HSE06 ΔSCF gives a Hf atom (bonded to 7 O at 2.04 to 2.67 Å; 3.4 Å from the defect's centre; 2.3 Å into the amorphous HfO2 from the SiO2/HfO2 interface nearest the channel's upper face) at an O vacancy (charge +2; 3.5 Å into the amorphous HfO2 from the SiO2/HfO2 interface nearest the channel's upper face) in a stack of HfO2/SiO2 on Si(110) (remark: atoms' shifts narrowly missed their lab check; one small model of the interface; includes a wider rearrangement of the stack; atoms move off their sites; the defect has rebonded away from its first site; without the defect, a final state kept from drawing electrons into an empty level; a final state kept from drawing electrons into an empty level; the frozen core made Hf's shifts 21% too large in test molecules) a ΔEB(Hf 4f) relative to the same atom in the defect-free system of 0.80 eV.